{"compound": "amorphous form of InGaZnO4", "system": "O atom (bonded to 2 In and 1 Ga; 2.48 Å from the defect) at interstitial H (charge -1; as H on metal; nearest metals In at 1.7 Å, Ga at 1.9 Å, Ga at 2.9 Å, In at 3.4 Å and In at 3.5 Å)", "method": "DFT-r2SCAN", "remark": "such values missed their lab check; a learned potential made the glass; usually not the lowest form at this charge", "oxygen-17 quadrupolar coupling C_Q [MHz]": 5.62, "EFG tensor asymmetry": 0.35}